First-principles data

NaCrHfTe4 in Cm, spins alternating (110) planes / HISS (remark: doubtful: it includes the strain energy of another functional's geometry) / energy referenced to the state obtained from a ferromagnetic (FM) initial guess: 22.12 meV per Cr atom
XeF4 in I4/m / PET-MAD-S 1.6+D3(BJ) (machine-learned potential) / E_f: -0.68 eV per atom; vs measured: XeF4 (solid, P21/c): formation enthalpy = -62.5 kcal/mol (single crystal, 298 K)